Simulation summary

| formula | system | functional | remark | result |
|---|---|---|---|---|
| gas-phase reaction HfCl4 + SiH(NH2)3 → HfHCl3 + SiCl(NH2)3 | second reactant: a molecular model of a hydride on nitride; surface modeled: silicon nitride | ωB97X-D3(BJ) | - | r_Hf–H (new bond in product 1) 1.83 Å; MBO of the newly formed Hf–H bond in product 1 0.98; net atomic charge of Hf in the first product by Hirshfeld partitioning 0.66 e; Si–Cl internuclear separation for the new bond in the second-listed product 2.07 Å; Si–Cl Mayer bond order in the second product (new bond) 1.10; Hirshfeld charge on Si in the second product 0.44 e |
| otherwise H-capped GaN(0001) (in-plane strain ε = +3.0%) | reaction NH2* + H* → NH3(g) (recombinative desorption) at two neighbouring top atoms (Ga-NH2 and Ga-H), 0.75 ML H coverage, 1.11 nm² surface cell | rev-vdW-DF2//r2SCAN+rVV10 | not checked against measurements | reaction energy ΔEr to the isolated products 2.15 eV; reaction energy to the adsorbed products, before desorption 0.53 eV; energy needed to release the adsorbed product into the gas phase 1.61 eV |